Simulation summary

| Crystal | Case | Functional | Remark | Atoms-in-molecules (AIM) charge of the reacting C atom at the transition state [e] | Atoms-in-molecules (AIM) charge of the reacting H atom at the transition state [e] |
|---|---|---|---|---|---|
| clean Ru(0001) | reaction Ru(tmm)(CO)3 → C7H5O3Ru* + H* (by C-H scission; Ru(tmm)(CO)3 = tricarbonyl(trimethylenemethane)ruthenium) at a full inhibitor layer of butylamine (bound by BuNH2 → C4H10N* + ½ H2; 2.5 per nm²), in-plane cell area 1.57 nm² | r2SCAN+rVV10 | the inhibitors move aside, over an unknown barrier | -0.35 | -0.07 |